InSbSSe2, neutral vacant indium site (Va_In) in a sheet, 35-atom supercell, referenced to the pure elements by PBEsol (remark: doubtful: the cells may differ in a second way, such as a distortion that only some of them made, so their differences needn't come from the stated change) -> formation energy E_f 3.90 eV
Sr10Bi4O3 in I4/mmm, neutral Sr vacancy (site 2 of 4), 34-atom cell, from the pure elements by HSE06 (remark: doubtful: it includes the strain energy of another functional's geometry) -> formation energy E_f -1.08 eV
Ba3Mg4Au4 in Immm, neutral Au vacancy (next to 3 Ba and 6 Mg), 33-atom cell, from the pure elements by PET-MAD-S 1.6 (machine-learned potential) -> formation energy E_f 2.18 eV
SnGe4 in Cm, neutral Ge vacancy (site 6 of 8), 30-atom cell, Ge-rich by r²SCAN -> formation energy E_f 2.13 eV
Ru6GeSi5 in Pmmm, neutral vacant ruthenium site (Va_Ru) (14-fold site), 24-atom supercell, referenced to the pure elements by LDA (remark: doubtful: it includes the strain energy of another functional's geometry) -> formation energy E_f 2.22 eV
YSc4InN6 in Pm, neutral N vacancy (next to 1 In and 5 Sc), 24-atom cell, from the pure elements by LDA (remark: doubtful: it includes the strain energy of another functional's geometry) -> formation energy E_f 3.19 eV
ordered Sn0.4Ge0.6Te in Cm, neutral interstitial copper atom (Cu_i), 40-atom supercell, referenced to the pure elements by LDA (remark: doubtful: it includes the strain energy of another functional's geometry) -> formation energy E_f 0.90 eV
MgTi2Pd9 in P4/mmm, neutral vacant palladium site (Va_Pd) (site 3 of 4), 48-atom supercell, referenced to the pure elements by HSE06 (remark: doubtful: it includes the strain energy of another functional's geometry) -> formation energy E_f 1.97 eV
Sr3TaTi2O9 in P-3m1, neutral vacant oxygen site (Va_O) (next to 2 Ti), 30-atom supercell, referenced to the pure elements by SOGGA (remark: doubtful: it includes the strain energy of another functional's geometry) -> formation energy E_f 6.27 eV
Cd2Zn4S5Se in Cm, neutral Cd vacancy (next to 2 S and 2 Se), 36-atom cell, from the pure elements by HSE06 -> formation energy E_f 3.37 eV
LaPd6In in P4/mmm, neutral vacant lanthanum site (Va_La), 32-atom supercell, referenced to the pure elements by PET-OMat-S (machine-learned potential) -> formation energy E_f 5.00 eV
ordered InP0.75Sb0.25 in P1, neutral vacant phosphorus site (Va_P) (site 1 of 3), 32-atom supercell, referenced to the pure elements by PET-OMat-S (machine-learned potential) -> formation energy E_f 2.12 eV
Ti7Al6 in R-3m, neutral Al vacancy, 52-atom cell, Ti-rich by r²SCAN -> formation energy E_f 1.29 eV
TlCrC2O6 in R-3, neutral chromium interstitial (Cr_i), 30-atom supercell, referenced to the pure elements by AM05 (remark: doubtful: it includes the strain energy of another functional's geometry) -> formation energy E_f 3.51 eV
La2InSi2 in P4/mbm, neutral lanthanum on the indium site (La_In), 30-atom supercell, referenced to the pure elements by PBEsol -> formation energy E_f 0.34 eV
In5N2As2Sb in Cm, neutral vacant nitrogen site (Va_N) (site 1 of 2), 30-atom supercell, referenced to the pure elements by HSE06 (remark: doubtful: it includes the strain energy of another functional's geometry) -> formation energy E_f 0.77 eV
Ca3Mg4 in P63/m, neutral calcium interstitial (Ca_i), 28-atom simulation cell, Mg-rich chemical potentials by PET-OMat-S (machine-learned potential) -> formation energy E_f 1.08 eV
Hf3Ti2W3C4 in P3m1, neutral vacant tungsten site (Va_W) (site 3 of 3), 48-atom supercell, referenced to the pure elements by PET-OMat-S (machine-learned potential) -> formation energy E_f 2.39 eV
ordered InP0.125As0.375Sb0.5 in Pm, neutral vacant indium site (Va_In) (site 5 of 8), 32-atom supercell, referenced to the pure elements by PET-OMAD-S (machine-learned potential) -> formation energy E_f 2.35 eV
Ag2MnGeS4 in I-4, neutral Mn vacancy, 32-atom cell, from the pure elements by PBEsol (remark: doubtful) -> formation energy E_f 1.92 eV
ordered InP0.75As0.125Sb0.125 in Pm, neutral vacant phosphorus site (Va_P) (site 2 of 6), 32-atom supercell, referenced to the pure elements by MACE-MPA-0+D3(BJ) (machine-learned potential) -> formation energy E_f 1.45 eV
Ti7CN6 in C2/m, neutral Ti vacancy (site 3 of 4), 42-atom cell, from the pure elements by MACE-MPA-0 (machine-learned potential) -> formation energy E_f 3.58 eV
MgLa2Y in P4mm, neutral yttrium on the lanthanum site (Y_La) (next to 8 La and 4 Y), 32-atom supercell, referenced to the pure elements by SevenNet-0 (machine-learned potential) -> formation energy E_f 0.03 eV
ordered Hg0.25Zn0.75Se0.25Te0.75 in Amm2, neutral vacant zinc site (Va_Zn) (next to 2 Se and 2 Te), 32-atom supercell, referenced to the pure elements by optPBE-vdW (remark: doubtful: it includes the strain energy of another functional's geometry) -> formation energy E_f 1.53 eV
ordered Hf0.5Ti0.5Br3 in P-31m, neutral interstitial hydrogen atom (H_i), 24-atom supercell, referenced to the pure elements by LDA (remark: doubtful: it includes the strain energy of another functional's geometry) -> formation energy E_f 0.29 eV
Y2SiMoO8 in C2, neutral molybdenum on the yttrium site (Mo_Y) (site 1 of 2), 24-atom supercell, referenced to the pure elements by PBEsol (remark: doubtful: it relaxed to a cell whose proportions differ from the given one's by over 8%) -> formation energy E_f 7.10 eV
ordered Ta7W0.5Mo0.5 in P4/mmm, neutral interstitial oxygen atom (O_i), 32-atom supercell, referenced to the pure elements by HSE06 (remark: doubtful: it includes the strain energy of another functional's geometry) -> formation energy E_f -3.53 eV
WMo5C3 in Cm, neutral vacant carbon site (Va_C) (next to 4 Mo and 2 W), 36-atom supercell, referenced to the pure elements by PET-OMat-S (machine-learned potential) -> formation energy E_f 0.55 eV
ZrNbTe4 in P-3m1, neutral H interstitial, 24-atom cell, from the pure elements by r²SCAN+D3(BJ) -> formation energy E_f 0.10 eV
Mg3Pb4S3Se4 in R3m, neutral Pb-on-Mg antisite (site 3 of 3), 42-atom cell, from the pure elements by r²SCAN+SOC (remark: doubtful: it includes the strain energy of another functional's geometry) -> formation energy E_f 1.93 eV
MgPt6Al in P4/mmm, neutral vacant platinum site (Va_Pt) (next to 4 Mg and 8 Pt), 32-atom supercell, referenced to the pure elements by mBEEF (remark: doubtful: it includes the strain energy of another functional's geometry) -> formation energy E_f 2.33 eV
WMoSe2Te2 in Pmm2, neutral Te vacancy (next to 3 Mo), 24-atom cell, from the pure elements by optB88-vdW -> formation energy E_f 2.73 eV